{"compound": "Pt2Si3", "space_group": "P-3m1", "method": "PBE", "mean density of states in a window of roughly ±0.2 eV centred on EF [states/eV per atom]": 0.433}
{"compound": "L12 Pt3In", "space_group": "Pm-3m", "method": "PBE", "mean density of states in a window of roughly ±0.2 eV centred on EF [states/eV per atom]": 0.778, "mean Fermi velocity ⟨vF⟩ [10⁵ m/s]": 3.843, "Voigt–Reuss–Hill shear modulus [GPa]": 64.53, "Young's modulus (Voigt–Reuss–Hill average) [GPa]": 174.5, "elastic stiffness c11 [GPa]": 257.1, "elastic stiffness c12 [GPa]": 166.6}
{"compound": "InGaAsSb", "space_group": "R3m", "method": "PBE+D3(BJ)", "mean density of states in a window of roughly ±0.2 eV centred on EF [states/eV per atom]": 0.090}
{"compound": "VCuBr2F", "space_group": "P2/m", "system": "P = 5 GPa", "method": "PBEsol", "mean density of states in a window of roughly ±0.2 eV centred on EF [states/eV per atom]": 0.441, "spin polarization P close to the Fermi level [%]": 97.08, "highest spin magnetic moment among all atomic sites [Bohr magnetons]": 2.420}
{"compound": "Ge", "space_group": "Ia-3", "system": "at 8 GPa", "method": "PBEsol", "mean density of states in a window of roughly ±0.2 eV centred on EF [states/eV per atom]": 0.193, "enthalpy relative to the diamond phase [meV/atom]": 19.74}
{"compound": "MnNiAs", "space_group": "Pmm2", "method": "PBEsol", "mean density of states in a window of roughly ±0.2 eV centred on EF [states/eV per atom]": 0.537, "spin polarization P close to the Fermi level [%]": -45.59, "highest spin magnetic moment among all atomic sites [Bohr magnetons]": 2.919}
{"compound": "Ag2MgHfSe4", "space_group": "P-3m1", "method": "PBE", "mean density of states in a window of roughly ±0.2 eV centred on EF [states/eV per atom]": 0.465}
{"compound": "TaMo2CrN4", "space_group": "P3m1", "system": "P = 6 GPa", "method": "PBEsol", "remark": "doubtful", "mean density of states in a window of roughly ±0.2 eV centred on EF [states/eV per atom]": 0.387}
{"compound": "HfVS2Se2", "system": "sheet", "method": "PBEsol", "mean density of states in a window of roughly ±0.2 eV centred on EF [states/eV per atom]": 0.449, "spin polarization P close to the Fermi level [%]": 74.51, "highest spin magnetic moment among all atomic sites [Bohr magnetons]": 1.084}
{"compound": "ordered Si0.5Ge0.5", "space_group": "P6_3/mmc", "method": "revPBE", "mean density of states in a window of roughly ±0.2 eV centred on EF [states/eV per atom]": 0.341}
{"compound": "Zr5CN4", "space_group": "C2/m", "system": "+1% biaxial strain in the (001) plane", "method": "PBE", "mean density of states in a window of roughly ±0.2 eV centred on EF [states/eV per atom]": 0.308, "ΔE vs. the undeformed cell [meV/atom]": 3.938, "mean biaxial stress (tension positive) [GPa]": 4.887}
{"compound": "MnReS4", "space_group": "P2/m", "method": "LDA (VWN)", "mean density of states in a window of roughly ±0.2 eV centred on EF [states/eV per atom]": 0.378, "spin polarization P close to the Fermi level [%]": -15.99, "highest spin magnetic moment among all atomic sites [Bohr magnetons]": 0.833}
{"compound": "MgCu3S4", "space_group": "P4mm", "system": "P = 12 GPa", "method": "PBE+D3(BJ)", "mean density of states in a window of roughly ±0.2 eV centred on EF [states/eV per atom]": 0.315}
{"compound": "fluorite-type cobalt disilicide", "system": "under uniaxial strain of +0.5% in the [111] direction", "method": "r2SCAN", "mean density of states in a window of roughly ±0.2 eV centred on EF [states/eV per atom]": 0.320, "mean Fermi velocity ⟨vF⟩ [10⁵ m/s]": 7.917, "ΔE vs. the undeformed cell [meV/atom]": 0.262, "uniaxial tensile stress (negative in compression) [GPa]": 1.286}
{"compound": "TiPtSe4", "space_group": "P-3m1", "system": "-2% biaxial strain in the (0001) plane", "method": "LDA", "mean density of states in a window of roughly ±0.2 eV centred on EF [states/eV per atom]": 0.280}
{"compound": "HfTiV2Si4", "space_group": "Pm", "system": "+4.5% shear strain between [100] and [010]", "method": "PBEsol", "mean density of states in a window of roughly ±0.2 eV centred on EF [states/eV per atom]": 0.645, "ΔE vs. the undeformed cell [meV/atom]": 9.816, "tangential stress [GPa]": 4.893}
{"compound": "Ag3Cu2NiSn2", "space_group": "Pmm2", "system": "(001) plane strained biaxially by -0.75%", "method": "LDA", "mean density of states in a window of roughly ±0.2 eV centred on EF [states/eV per atom]": 0.341, "ΔE vs. the undeformed cell [meV/atom]": 0.772, "mean biaxial stress (tension positive) [GPa]": -1.106}
{"compound": "NiCuAl2", "space_group": "P4/mmm", "system": "+4.5% biaxial strain in the (001) plane", "method": "PBE", "mean density of states in a window of roughly ±0.2 eV centred on EF [states/eV per atom]": 0.273, "mean Fermi velocity ⟨vF⟩ [10⁵ m/s]": 8.695, "ΔE vs. the undeformed cell [meV/atom]": 20.45, "mean biaxial stress (tension positive) [GPa]": 6.069}
{"compound": "WN (tungsten mononitride)", "space_group": "P6_3mc", "method": "r2SCAN", "mean density of states in a window of roughly ±0.2 eV centred on EF [states/eV per atom]": 0.657}
{"compound": "RuCo", "space_group": "R-3m", "method": "PBE", "remark": "not the ground state", "mean density of states in a window of roughly ±0.2 eV centred on EF [states/eV per atom]": 1.328, "mean Fermi velocity ⟨vF⟩ [10⁵ m/s]": 4.191}
{"compound": "RuCo3Si4", "space_group": "R3", "method": "PBE", "mean density of states in a window of roughly ±0.2 eV centred on EF [states/eV per atom]": 0.636, "spin polarization P close to the Fermi level [%]": -30.26, "highest spin magnetic moment among all atomic sites [Bohr magnetons]": 0.199}
{"compound": "rock-salt hafnium nitride", "space_group": "Fm-3m", "method": "r2SCAN", "mean density of states in a window of roughly ±0.2 eV centred on EF [states/eV per atom]": 0.301, "mean Fermi velocity ⟨vF⟩ [10⁵ m/s]": 11.00}
{"compound": "D019 V3Sn", "space_group": "P63/mmc", "method": "PBEsol", "mean density of states in a window of roughly ±0.2 eV centred on EF [states/eV per atom]": 1.343}
{"compound": "VWN2", "space_group": "Imm2", "system": "under uniaxial strain of +2.4% in the [001] direction", "method": "PBE", "mean density of states in a window of roughly ±0.2 eV centred on EF [states/eV per atom]": 0.544, "mean Fermi velocity ⟨vF⟩ [10⁵ m/s]": 3.672, "ΔE vs. the undeformed cell [meV/atom]": 9.443, "uniaxial tensile stress (negative in compression) [GPa]": 13.15}